First-principles data

La-doped orthorhombic Pbcn HfO2 with 6.25% of cation sites doped and charge-compensating O vacancies on 1.56% of O sites, clamped to the polar phase's (111) plane at +3% biaxial strain, in its own lowest orientation, one quasi-random Hf30La2O63 cell
functional: r²SCAN+rVV10
Q_Bader(La), mean: 2.16 e
Q_Bader(Hf), mean: 2.73 e
Q_Bader(O), mean: -1.37 e